Simulation summary

When ScCrB4 (Pbam) is calculated with r2SCAN + SOC, the magnetocrystalline anisotropy constant is 0.019 MJ/m³ and the MCA energy is 0.0062 meV per magnetic atom. When FO₃Ti₂ (Pnnm) is calculated with r2SCAN+U, the bulk modulus is 217 GPa. We ran DFT (r2SCAN) on Cu₃Pt₂Sc₄ (P-3m1) and found that its DOS at E_F with SOC is 0.61 per eV per atom and its cohesive energy including spin-orbit coupling is 4.90 eV/atom. We ran DFT (r2SCAN) on BeGeP2 (I-42d) and found that its shear modulus is 70.9 GPa, its elastic modulus (E) is 169 GPa, its Poisson's ratio ν is 0.19, its crystallographic density D_x is 3.41 g cm⁻³, its hydrostatic bulk modulus is 91.1 GPa and its A^U is 0.26. When Fe₃GeTi₂ (P6₃/mmc) is calculated with DFT (r2SCAN), the unscreened plasma frequency is 2.66 eV, the rms Fermi velocity ⟨v_F²⟩^(1/2) is 3.13 ×10⁵ m/s, the ρλ is 23.4 ×10⁻¹⁶ Ω m², the minimum plasma frequency is 2.26 eV, the ħω_p (max) is 3.30 eV and the ρλ product along the best axis is 16.1 ×10⁻¹⁶ Ω m². We ran DFT (r2SCAN) on Ag₃Se₂ (P-42₁m) and found that its volume per atom is 23 Å³ per atom. When Ag₂BGaO₄ (I-4) is calculated with DFT (r2SCAN), the shear modulus is 33.7 GPa, the elastic modulus (E) is 94.1 GPa, the Poisson's ratio ν is 0.40, the crystallographic density D_x is 6.65 g cm⁻³, the hydrostatic bulk modulus is 151 GPa and the A^U is 0.34. We ran hybrid DFT (HSE06) on NpRh₃S₈Tl₃ (R-3m) and found that its calculated energy band gap is 0.4 eV. We ran r2SCAN+rVV10 on AgBa₂Pd₃Sb₄ (P-4m2) and found that its average QTAIM charge of Ba is 1.29 e, its average QTAIM charge of Pd is -0.62 e, its average QTAIM charge of Ag is -0.20 e and its average QTAIM charge of Sb is -0.13 e. We ran DFT (r2SCAN) on Nb2RhPt9 (P4/mmm) and found that its magnetization M is 0.0 Bohr magnetons per atom. We ran DFT (r2SCAN) on MoTa₂Ti₄ (P-1) and found that its ε_2^inter(0.5 eV) is 123, its ε_2^inter(0.75 eV) is 69, its ε_2^inter(1 eV) is 49, its ε_2^inter(1.25 eV) is 35, its ε_2^inter(1.5 eV) is 28 and its ε_2^inter(2 eV) is 20. When CrNa₄Sc₃Te₈ (R-3m) is calculated with r2SCAN+rVV10, the mean local plus induced spin moment per Cr atom is 3 μ_B. When AuInLi₂ (F-43m) is calculated with DFT (r2SCAN), the ε_2^inter(0.5 eV) is 15, the ε_2^inter(0.75 eV) is 34, the ε_2^inter(1 eV) is 28, the ε_2^inter(1.25 eV) is 11, the ε_2^inter(1.5 eV) is 5.7 and the ε_2^inter(2 eV) is 2.3. When Bi₂Eu (Cmcm) is calculated with r2SCAN+rVV10, the calculated energy band gap is 0.0 eV. We ran hybrid DFT (HSE06) on GdMn2O5 (Pbam) and found that its maximum absolute local magnetic moment on Gd (atomic-sphere integration) is 6.89 μ_B and its maximum absolute local magnetic moment on Mn (atomic-sphere integration) is 3.28 μ_B. In the lab, GdMn2O5 (phase not stated) shows an ordered moment of 5.14 μB (single crystal, for Gd, 5 K, Gd1/Gd2 sites, scaled to assumed Mn moments of 3 and 4 muB, non-resonant magnetic X-ray scattering). We ran DFT (r2SCAN) on InPdTi₂ (P4/mmm) and found that its CIELAB lightness L* is 76, its a* (CIELAB colour) is 3, its colour coordinate b* is -1 and its C*_ab is 3. When ordered W₀.₅Mo₀.₅Se₂ (P-6m2) is calculated with r2SCAN+rVV10, the stiffness coefficient c11 is 193 GPa, the stiffness coefficient c12 is 45.9 GPa, the stiffness coefficient c13 is 13.7 GPa, the stiffness coefficient c33 is 43.5 GPa and the stiffness coefficient c44 is 14.0 GPa. We ran r2SCAN shifted to the HSE06 gap on GaIrLaO₆ (P-31c) and found that its index of refraction at 589 nm for light polarized perpendicular to the c-axis is 3.42 and its refractive index for 589 nm light polarised parallel to the c-axis is 2.83. We ran r2SCAN+U on ZnNiFeF6 (P42nm) and found that its saturation magnetic polarisation J_s is 0.22 T. We ran DFT (r2SCAN) on Hf₃Rh₂Ta (P4/mmm) and found that its bulk modulus is 176 GPa. We ran DFT (r2SCAN) on YMgNiPd (F-43m) and found that its volume per atom is 18 Å³ per atom. We ran DFT (r2SCAN) on Al₅Co₆Hf (Cmmm) and found that its bulk modulus is 172 GPa. When La4CoNi3 (Pmm2) is calculated with DFT (r2SCAN), the nearest-neighbour spacing d(Ni–Ni) is 2.64 Å, the minimum cobalt–nickel bond distance d_min is 2.73 Å, the minimum lanthanum–nickel bond distance d_min is 2.91 Å and the minimum lanthanum–cobalt bond distance d_min is 2.95 Å. When CuDy₃S₇Sn (P6₃) is calculated with DFT (r2SCAN), the average volume of dysprosium atoms by Bader partitioning is 15.9 Å3, the average volume of copper atoms by Bader partitioning is 13.4 Å3, the average volume of tin atoms by Bader partitioning is 16.1 Å3 and the average volume of sulfur atoms by Bader partitioning is 25.4 Å3.